{"compound": "ordered W0.5Mo0.5S0.5Se1.5", "space_group": "P3m1, trigonal", "system": "+2% strain along the [11-20] axis, no transverse cell relaxation", "method": "LDA", "electron effective mass [mₑ]": 0.71}
{"compound": "Y2HfTiO7 (yttrium hafnium titanium oxide)", "space_group": "Cm, monoclinic", "system": "-3% biaxial strain in (010), no Poisson relaxation", "method": "PBEsol", "electron effective mass [mₑ]": 4.71}
{"compound": "HfCl4 (hafnium tetrachloride)", "space_group": "P2/c, monoclinic", "method": "PBE+D3(BJ)", "electron effective mass [mₑ]": 2.79}
{"compound": "AsNbO4", "space_group": "Cmmm", "method": "LDA", "remark": "doubtful: the gap is so narrow that the bands may be inverted", "electron effective mass [mₑ]": 0.19}
{"compound": "BaSc2ZrO6 (barium scandium zirconium oxide)", "space_group": "R32, rhombohedral", "method": "PBE", "electron effective mass [mₑ]": 0.68}
{"compound": "Cd2ZnTe3 (cadmium zinc telluride)", "space_group": "I-4m2, tetragonal", "system": "-3% strain along the [001] axis, no transverse cell relaxation", "method": "PBEsol", "electron effective mass [mₑ]": 0.07}
{"compound": "Sr2OF2", "space_group": "Cmmm, orthorhombic", "method": "r²SCAN", "electron effective mass [mₑ]": 0.56}
{"compound": "In3Ga2AlN6 (indium gallium aluminum nitride)", "space_group": "P3m1, trigonal", "system": "sheared by +4.5% between the [11-20] and [1-100] axes", "method": "PBEsol", "remark": "doubtful: the differences between the cells may be largely numerical noise or rounding", "electron effective mass [mₑ]": 0.08}
{"compound": "ScIn2AlO6", "space_group": "R3", "system": "+3% uniaxial strain along [1-100]", "method": "PBEsol", "remark": "doubtful: the differences between the cells may be largely numerical noise or rounding", "electron effective mass [mₑ]": 0.32}
{"compound": "PbSiCl6", "space_group": "C2, monoclinic", "method": "PBE+D3(BJ)", "electron effective mass [mₑ]": 1.66}
{"compound": "zincospiroffite (Zn2Te3O8)", "system": "+2% isotropic strain within the (001) plane", "method": "PBEsol", "electron effective mass [mₑ]": 1.13}
{"compound": "ordered Ba0.5Sr0.5TiO3", "space_group": "Pm, monoclinic", "system": "under 3 GPa", "method": "vdW-DF-C09", "remark": "doubtful", "electron effective mass [mₑ]": 0.56}
{"compound": "ordered GaP0.25As0.75", "space_group": "Amm2, orthorhombic", "method": "r2SCAN+rVV10", "electron effective mass [mₑ]": 0.09, "experiment": "GaP0.25As0.75 (alloy, F-43m): electron mass 0.15 m_e (5.7e+18 carriers per cm³, 300 K, n-type, reflectivity and Faraday rotation)"}
{"compound": "ordered In0.2Ga0.6Al0.2N", "space_group": "R3m, rhombohedral", "method": "LDA", "electron effective mass [mₑ]": 0.14}
{"compound": "half-Heusler SnPtHf", "method": "PBE", "electron effective mass [mₑ]": 0.75}
{"compound": "SnGeSi2O8", "space_group": "Pm", "method": "PBE", "electron effective mass [mₑ]": 0.31}
{"compound": "MgZn4S5", "space_group": "R3m", "system": "-1.5% biaxial strain in the (0001) plane", "method": "PBEsol", "electron effective mass [mₑ]": 0.18}
{"compound": "YScGa4N6 (yttrium scandium gallium nitride)", "space_group": "Cm, monoclinic", "system": "+1.6% isotropic strain within the (100) plane", "method": "PBEsol", "electron effective mass [mₑ]": 0.42}
{"compound": "2H-silicon carbide", "space_group": "P63mc, hexagonal", "system": "-0.5% [0001] uniaxial strain", "method": "rSCAN", "electron effective mass [mₑ]": 0.35, "experiment": "unstrained SiC (alpha, wurtzite, P63mc): electron mass 0.6 m_e (300 K)"}
{"compound": "HfZrTi2O8", "space_group": "Cm", "system": "+3.38% shear strain between [010] and [100]", "method": "GLLB-SC", "remark": "doubtful", "electron effective mass [mₑ]": 2.87}
{"compound": "Al4PAs3", "space_group": "Pmm2", "system": "+2% biaxial strain in the (001) plane", "method": "PBEsol", "electron effective mass [mₑ]": 0.33}
{"compound": "MoHfGaAlO8", "space_group": "Cm, monoclinic", "method": "PBEsol", "remark": "doubtful", "electron effective mass [mₑ]": 2.17}
{"compound": "TlPO3 (thallium metaphosphate)", "space_group": "P-421c, tetragonal", "system": "-0.5% [001] uniaxial strain", "method": "PBEsol", "electron effective mass [mₑ]": 0.57}
{"compound": "ordered Bi2Te1.5Se1.5", "system": "2D slab, +1.5% equibiaxial in-plane strain", "method": "WC", "electron effective mass [mₑ]": 0.09}